Calculated properties

- InGaZnO₄ (amorphous), O atom (bonded to 1 In, 1 Ga and 2 Zn; 2.70 Å from the defect) at an O vacancy (charge +2; the missing O was bonded to 2 In, 1 Ga and 1 Zn; nearest metals Ga at 2.2 Å, Zn at 2.4 Å, In at 2.4 Å, In at 3.0 Å and Zn at 3.4 Å): r2SCAN meta-GGA (remark: such values missed their lab check; a learned potential made the glass; the sign means little, as η is near 1) ¹⁷O NMR quadrupolar coupling parameter C_Q -3.13 MHz, asymmetry ηQ of the quadrupole coupling tensor 0.96
- a-InGaZnO (In:Ga:Zn = 1:3:2), O atom (neighbours Ga at 1.83 Å (which has 4 O), In at 2.16 Å (5 O), In at 2.30 Å (5 O), In at 2.55 Å (4 O); 2.75 Å from the defect) at an O vacancy holding one H (charge -1; as H on metal; the missing O was bonded to 2 In, 1 Ga and 1 Zn; nearest metals Ga at 1.8 Å, In at 1.9 Å, Zn at 2.6 Å, In at 3.0 Å and Ga at 3.6 Å): HSE06 on r2SCAN geometries (remark: such values missed their lab check; a learned potential made the glass; it may ionize in a larger cell; metals trap two of the electrons, and in HSE06 such forms are almost never as stable as charge +1) ¹⁷O NMR quadrupolar coupling parameter C_Q -2.86 MHz, asymmetry ηQ of the quadrupole coupling tensor 0.58
- amorphous In-Ga-Zn oxide (In:Ga:Zn = 3:1:2), O atom (bonded to 3 In; to 3 In and 1 Zn without the defect; 2.82 Å from the defect) at interstitial H (charge -1; as H on metal; nearest metals In at 1.8 Å, In at 2.1 Å, Zn at 2.6 Å, Ga at 3.1 Å and In at 3.2 Å): r2SCAN meta-GGA (remark: such values missed their lab check; a learned potential made the glass; usually not the lowest form at this charge) ¹⁷O NMR quadrupolar coupling parameter C_Q 4.79 MHz, asymmetry ηQ of the quadrupole coupling tensor 0.50
- a-InGaZnO (In:Ga:Zn = 1:3:6), O atom (bonded to 2 In and 2 Zn; to 2 In and 1 Zn without the defect; 3.47 Å from the defect) at interstitial H (charge +1; as a hydroxyl; nearest metals Ga at 2.3 Å, Zn at 2.5 Å, In at 2.6 Å, In at 2.9 Å and Ga at 2.9 Å): r2SCAN meta-GGA (remark: such values missed their lab check; a learned potential made the glass) ¹⁷O NMR quadrupolar coupling parameter C_Q -2.74 MHz, asymmetry ηQ of the quadrupole coupling tensor 0.65
- amorphous In-Ga oxide (In:Ga = 2:1), O atom (bonded to 2 In and 2 Ga; 3.65 Å from the defect) at an O vacancy holding two H (charge +2; as one H on metal and a hydroxyl; the missing O was bonded to 4 In; nearest metals In at 2.1 Å, In at 2.2 Å, In at 2.3 Å, In at 2.6 Å and In at 3.6 Å): LAK on r2SCAN geometries (remark: such values missed their lab check; a learned potential made the glass) ¹⁷O NMR quadrupolar coupling parameter C_Q -2.34 MHz
- a-InGaZnO (In:Ga:Zn = 2:1:1), O atom (bonded to 2 In and 2 Zn; 3.18 Å from the defect) at an O vacancy holding two H (charge 0; as two H on metals; the missing O was bonded to 2 In and 2 Zn; nearest metals Zn at 2.0 Å, In at 2.1 Å, In at 2.2 Å, Zn at 2.5 Å and Zn at 3.4 Å): HSE06 on r2SCAN geometries (remark: such values missed their lab check; a learned potential made the glass) ¹⁷O NMR quadrupolar coupling parameter C_Q -3.87 MHz
- a-InGaZnO (In:Ga:Zn = 5:1:3), O atom (bonded to 4 In; 3.64 Å from the defect) at interstitial H (charge -1; as a hydroxyl; nearest metals Ga at 2.4 Å, Ga at 2.5 Å, In at 2.6 Å, Zn at 3.0 Å and In at 3.1 Å): HSE06 on r2SCAN geometries (remark: such values missed their lab check; a learned potential made the glass; it may ionize in a larger cell; metals trap two of the electrons, and in HSE06 such forms are almost never as stable as charge +1; includes a lasting rearrangement of the glass) ¹⁷O NMR quadrupolar coupling parameter C_Q -2.62 MHz
- a-InGaZnO (In:Ga:Zn = 4:2:3), O atom (neighbours Ga at 1.87 Å (which has 4 O), Zn at 2.04 Å (4 O), In at 2.19 Å (6 O), In at 2.23 Å (6 O); 2.38 Å from the defect) at interstitial H (charge -1; as H on metal; nearest metals In at 1.8 Å, Zn at 1.8 Å, Ga at 2.8 Å, In at 2.9 Å and Zn at 3.0 Å): r2SCAN meta-GGA (remark: such values missed their lab check; a learned potential made the glass; usually not the lowest form at this charge) ¹⁷O NMR quadrupolar coupling parameter C_Q -1.75 MHz, asymmetry ηQ of the quadrupole coupling tensor 0.45
- a-In-Zn-O (cation ratio In:Zn = 1:3), O atom (bonded to 4 Zn; 3.16 Å from the defect) at an O vacancy holding one H (charge -1; as H on metal; the missing O was bonded to 1 In and 3 Zn; nearest metals In at 1.4 Å, Zn at 1.8 Å, Zn at 2.1 Å, Zn at 2.7 Å and Zn at 3.3 Å): LAK on r2SCAN geometries (remark: such values missed their lab check; a learned potential made the glass; it may ionize in a larger cell; metals trap two of the electrons, and in HSE06 such forms are almost never as stable as charge +1) ¹⁷O NMR quadrupolar coupling parameter C_Q 1.65 MHz
- a-InGaZnO (In:Ga:Zn = 1:2:1), O atom (bonded to 3 Ga; 2.66 Å from the defect) at an O vacancy (charge 0; the missing O was bonded to 3 Ga; nearest metals Ga at 1.5 Å, Ga at 1.7 Å, Ga at 2.6 Å, Ga at 3.4 Å and Zn at 3.4 Å): r2SCAN meta-GGA (remark: such values missed their lab check; a learned potential made the glass) ¹⁷O NMR quadrupolar coupling parameter C_Q 6.29 MHz, asymmetry ηQ of the quadrupole coupling tensor 0.48
- a-In-Ga-O (cation ratio In:Ga = 3:1), O atom (bonded to 3 In and 1 Ga at 1.98 to 2.29 Å), defect-free, melt-quenched sample 3: r2SCAN with semicore states (remark: such values missed their lab check; a learned potential made the glass) ¹⁷O NMR quadrupolar coupling parameter C_Q -1.98 MHz
- a-In-Zn-O (cation ratio In:Zn = 2:1), O atom (bonded to 3 In and 1 Zn; 2.18 Å from the defect) at interstitial H (charge -1; as a hydroxyl; nearest metals Zn at 2.6 Å, In at 2.7 Å, In at 2.8 Å, Zn at 2.9 Å and In at 3.1 Å): LAK on r2SCAN geometries (remark: such values missed their lab check; a learned potential made the glass; it may ionize in a larger cell; metals trap two of the electrons, and in HSE06 such forms are almost never as stable as charge +1) ¹⁷O NMR quadrupolar coupling parameter C_Q 3.63 MHz